When SrZrPd2 (P4/mmm) is calculated with PET-OMAD-S (machine-learned potential) (remark: without LO-TO splitting), the top zone-centre optical mode is 175 cm^-1.